DFT results

La2ZnO4 (Cmce)
functional: HSE06
theoretical least direct gap: 3.29 eV

Rb3VF5 (P63/mcm)
functional: r²SCAN+U
theoretical least direct gap: 3.61 eV

CsRb2Au(N3)2 (P4/nbm)
functional: HSE06
theoretical least direct gap: 3.22 eV

MnTiO4 (I41md)
functional: PBE+U
theoretical least direct gap: 0.54 eV

orthorhombic CdBa₂S₃ (Pnma)
functional: r²SCANh
theoretical least direct gap: 3.21 eV
density: 4.72 g/cm³
energy above competing phases: -23 meV/atom

Cu2PtCl6 (Pnnm)
functional: HSE06
theoretical least direct gap: 1.82 eV

monoclinic Pd₃RbO₆ (Cm)
functional: HSE06+D3
theoretical least direct gap: 2.08 eV
density: 5.29 g/cm³
energy above competing phases: 68 meV/atom

La2CuO4 (Cmce)
functional: r²SCAN+rVV10
theoretical least direct gap: 1.00 eV

monoclinic ScSrCl₅ (C2/c)
functional: r²SCAN
theoretical least direct gap: 3.80 eV

AgHgAuS2 (P21), no spin
functional: r²SCAN
theoretical least direct gap: 0.95 eV

monoclinic LuRb₃I₆ (C2)
functional: HSE06
theoretical least direct gap: 4.89 eV

monoclinic Li₃RbO₂ (C2/m)
functional: HSE06
theoretical least direct gap: 4.76 eV